DFT results

Ba3HfTiO7 [I4mm] | r²SCAN (remark: doubtful) | hole effective mass (harmonic mean over directions): 5.455 m0
AgGaSSe [C2, No. 5], C2 ordering | AM05 | hole effective mass (harmonic mean over directions): 0.219 m0